bare a-HfO2, reaction Hf(OCH3)* + CH3OH(g) → Hf(OCH3)2* + H* (on O) at a top Hf atom (originally bonded to 5 O), simulation cell with a 1.19 nm² cross-section parallel to the surface by RPBE//r2SCAN+rVV10 (remark: not checked against measurements; a state may be metastable; one patch of a glass that a learned potential made) -> ΔE_uptake of the ligand -0.47 eV